Computed values

PBEsol ΔSCF on r2SCAN+rVV10 geometries predicts that a surface Cu atom (bonded to 9 Cu, and to W of the adsorbate; level with the adsorbate-free surface's top heavy atom) beside reacted W(CO)6 (split into C5O5W (on Cu) and CO (on Cu)) on Cu(111) (clean surface) (coverage 1.14 per nm²) (remark: its lab check passed, but had no case like this; other products may be lower) has a core-level Cu 2p3/2 binding energy (from the Fermi level, calibrated to one measured line) of 932.67 eV and a core-level Cu 2p3/2 binding-energy shift (relative to the substrate's own line) of -0.14 eV.